{"compound": "an extra Rh atom in amorphous Si3N4", "system": "Fermi level at mid-gap", "method": "PBEsol on r2SCAN geometries", "remark": "not checked against measurements; a learned potential made the glass; no lower charge was tried; the guest binds to a flaw of the glass in some cells; this method may prefer other sites", "preferred charge state [e]": -1}
{"compound": "fourth intermediate in the aqueous cleavage of the Si-O bond of SiF3-OSi(NH2)3 (a cluster model of silicon oxynitride) by HF2⁻", "system": "3 further explicit waters, etchant at 1 mol/L, associative path; at this point: adduct", "method": "B3LYP-D4/C-PCM", "distance between the central Si and the leaving O [Å]": 1.637}
{"compound": "amorphous InGaZnO4 with a surface OH density of 6.9 nm⁻²", "system": "In atom (bonded to 3 Cl, and to 2 O of the surface) of intact adsorbed InCl3, coverage 0.86 per nm²", "method": "PBEsol ΔSCF on r2SCAN+rVV10 geometries", "remark": "not checked against measurements; one small patch, and a learned potential made the glass; the surface is metastable, as it has a lower form; partly dissociated, with a bond stretched by over 18%; a bond of the surface opens", "XPS chemical shift of In 3d5/2 vs. In bonded to 3 Cl in InCl3(g) [eV]": -3.04}
{"compound": "OH-terminated amorphous Al2O3 (7.2 OH nm⁻²)", "system": "reaction butanal → butanal* (bound by its C and its O), 1.11 nm² cell", "method": "HSE06-D3(BJ)//r2SCAN+rVV10", "remark": "not checked against measurements; one patch of a glass that a learned potential made; the product is barely a minimum; the slab has a lower form", "final-state energy with products adsorbed, relative to reactants at infinite separation [eV]": -0.66}
{"compound": "OH-terminated amorphous HfO2 (6.7 OH nm⁻²)", "system": "WCl5 adsorbed, 1.19 nm² cell, gas at 10 Pa", "method": "transition-state theory on HSE06-D3(BJ)//r2SCAN+rVV10", "remark": "not checked against measurements; includes a rearrangement of the surface; one patch of a glass that a learned potential made", "log10(equilibrium coverage) of the molecularly adsorbed species at 250 °C, as a fraction of sites and with reactions neglected": 0.0}
{"compound": "Co_3 on F-terminated Si(100)-(2×1), one F per dimer atom", "system": "lowest form found, including any reaction with the surface", "method": "rev-vdW-DF2", "remark": "the same calculation in r2SCAN+rVV10 missed its lab check; an atom lies within the surface; it reacts with the surface, and a lower structure may well be missing", "island binding energy per atom with respect to well-separated adatoms (> 0 if bound) [eV]": -0.18, "energy per atom above the bulk-metal reference [eV]": 1.14, "E_bind per atom, free-atom reference (positive = stable) [eV]": 4.03}
{"compound": "amorphous SiO2 surface with 4.1 OH groups per nm²", "system": "band of the antisymmetric Mo-Cl stretch of Cl bonded to Mo (mixed with the skeletal bend at Mo bonded to four Cl and two O; skeletal bend at Si bonded to four O; 2 modes per cell) at the reacting site before the step O-H* + O-MoCl4* → (O)2MoCl3* + HCl (earlier: MoCl5 binds at O-H and loses Cl as HCl), 1.5 nm² cell", "method": "rev-vdW-DF2", "remark": "not checked against measurements; one small patch, and a learned potential made the glass; less sure, as it couples to atoms that were held", "IR intensity per cell with the field normal to the surface [km/mol]": 6.1}
{"compound": "CH2C* dissociation into CH2* and C* on Ru(10-15)", "method": "harmonic transition-state theory on RPBE//rev-vdW-DF2", "log10 of the forward rate constant in s⁻¹ at 200 °C": 0.1, "log10 of the forward rate constant in s⁻¹ at 300 °C": 2.4, "log10 of the forward rate constant in s⁻¹ at 400 °C": 4.0, "log₁₀(k_−1/s⁻¹), reverse step, per site with θ = 1 for each reacting adsorbate, T = 300 °C": 3.7}